ThCr2Si2-type Co2LaP2 in I4/mmm, (103)-oriented surface, terminated by Co over P; r2SCAN meta-GGA; magnetization integrated within the sphere around each topmost Co atom 1.16 Bohr magnetons
TiCuF6 in P-1, (010)-oriented surface, terminated by F over 2 F; r2SCAN meta-GGA; magnetization integrated within the sphere around each topmost Cu atom 0.79 Bohr magnetons
RhInCa2O6 in P2_1/c, (010)-oriented surface, terminated by O over O and Ca; r2SCAN meta-GGA; magnetization integrated within the sphere around each topmost Rh atom 0.79 Bohr magnetons
Mo2MgO5 in Cmcm, (110)-oriented surface, terminated by 2 O over O; r²SCAN+U; magnetization integrated within the sphere around each topmost Mo atom 1.03 Bohr magnetons
Ba2CrO4 in Pnma, (100) surface, ending in Ba over 3 O, Cr and BaO; r²SCAN+U; magnetization integrated within the sphere around each topmost Cr atom 1.47 Bohr magnetons
K2Mn3S4 in P2/c, (001) surface, ending in half a plane of K over Mn; r2SCAN meta-GGA; magnetization integrated within the sphere around each topmost Mn atom 4.09 Bohr magnetons
Rb2LiVCl6 in C2/m, (100) surface, ending in Rb over Cl; r²SCAN+U; magnetization integrated within the sphere around each topmost V atom 1.75 Bohr magnetons
IrBa4O6 in R-3c, (11-20)-oriented surface, terminated by 2 Ba over 2 O; r2SCAN meta-GGA; magnetization integrated within the sphere around each topmost Ir atom 0.44 Bohr magnetons
β-NiC2O4, (011)-oriented surface, terminated by O over O and C; r²SCAN+U; magnetization integrated within the sphere around each topmost Ni atom 1.69 Bohr magnetons
Mn3Sr2Sb2O2 in I4/mmm, (114)-oriented surface, terminated by half a layer of Mn over SrSb; r2SCAN meta-GGA; magnetization integrated within the sphere around each topmost Mn atom 3.84 Bohr magnetons
MoLuO4 in C2/c, (010)-oriented surface, terminated by 2 O over Lu; r²SCAN+U; magnetization integrated within the sphere around each topmost Mo atom 0.45 Bohr magnetons
δ-Ti3Hg in Pm-3m, (111) surface, ending in Ti3Hg over Ti3Hg; r2SCAN meta-GGA; magnetization integrated within the sphere around each topmost Ti atom 1.36 Bohr magnetons